First-principles data

1. RbHgF3 (R-3c): DFT-r2SCAN magnetic moment per atom 0.00 μB/atom
2. Ba2PbTiO6 (R-3m): DFT-r2SCAN magnetic moment per atom 0.00 μB/atom